HfO2 (polar orthorhombic, Pca2_1) co-doped with La on 3.12% and Sc on 3.12% of cation sites, with charge-compensating vacancies on 1.56% of the O sublattice, 0 GPa, one Hf30LaScO63 quasirandom supercell, spatially uniform +P to −P switching, tetragonal pathway by PBEsol (remark: not checked against measurements; the tetragonal structure is distorted) => ferroelectric switching barrier 61.5 meV per formula unit, E_reversed − E_initial (dopants fixed in place) 24.0 meV per formula unit, spontaneous polarisation along c, taken as half the switched charge 49.5 μC cm⁻²
polar orthorhombic (Pca21) Hf0.5Zr0.5O2 with Mg on 3.12% of the cation sites and compensating vacancies on 1.56% of the O sites, (001) film at -1% biaxial strain, one quasi-random Zr16Hf15MgO63 cell, lowest unconstrained path found for polarization reversal in 32 formula units by PBEsol (remark: not checked against measurements; the path passes a structure below both polar states) => ferroelectric switching barrier 30.6 meV per formula unit